According to SG4, rubidium hexafluorotantalate (space group Fm-3m) (-1% strain applied along the [001] axis) has a one-third of the trace of the high-frequency dielectric tensor of 1.693, a direction-averaged n(0) of 1.301 and an extraordinary minus ordinary refractive index of 0.002. At the vdW-DF level, AlBiCl6 (space group P312) shows an E_f of -1.6 eV/atom. According to HSE06, Mg5Hg2S6Se (space group Imm2) has an E_f of -1.2 eV/atom. According to PBEsol, KLi2Bi (space group R-3m) (remark: without LO-TO splitting) has a highest phonon wavenumber at q = 0 (without LO–TO splitting) of 356 cm^-1. At the PET-OMat-S (machine-learned potential) level, Zr2N (space group I41/amd) ((001) plane strained biaxially by +4.5%) shows a lowest optical phonon frequency at Γ (imaginary shown as negative) of 139.0 cm^-1. According to r²SCAN, MgPt2Zn3 (space group Cmmm) has a unit-cell parameter a of 5.124 Å, a lattice parameter b of 8.882 Å, a c lattice constant of 4.248 Å, a theoretical density of 10.49 g/cm^3, a mean nearest-neighbor separation of 2.637 Å and an average nearest-neighbor distance around Pt (CN = 6) of 2.589 Å. According to HSE06, Zr2Cr3Ir (space group R-3m) has a calculated band gap Eg of 0.0 eV. According to r²SCAN, RuNi3Si2 (space group P4mm) has an E_f of -0.5 eV/atom. According to MACE-MPA-0 (machine-learned potential), ZrTiV10 (space group C2/m) has a V/N of 14 A^3/atom. According to r²SCAN, SrTl2Sb2 (space group R-3m) has a N(E) within ~0.2 eV of EF of 0.121 states/eV per atom. According to r²SCAN, NaCdGaTe3 (space group Cm) has an electron effective mass of 0.18 m₀. At the PBEsol level, LaYGa2Si2 (space group P-3m1) (on the lattice of LaYGa2Al2) shows a basal-plane ρe-ph at 300 K of 36.15 μΩ cm, a c-axis ρe-ph at 300 K of 62.05 μΩ cm, an electron-phonon coupling constant λ of 0.480 and an electronic mean free path at T = 300 K of 6.682 nm. At the r2SCAN+D3(BJ) level, GaIBr (space group C2/m) shows an E_f of -0.9 eV/atom. According to PBEsol on HSE06 bands+SOC, chalcopyrite silver aluminium sulfide has a one-third of the trace of the electron mobility tensor at 300 K of 329.5 cm2/V·s, an in-plane (basal) electron mobility at 300 K of 326.8 cm2/V·s and a c-axis electron mobility μn (300 K) of 334.8 cm2/V·s. According to PBEsol, NiCu (space group R-3m) has an E_f of 0.0 eV/atom. At the MVS level, Cs3TeO4Cl (space group P-43m) (remark: doubtful) shows a directional harmonic mean hole mass ⟨1/mh*⟩⁻¹ of 4.928 m₀.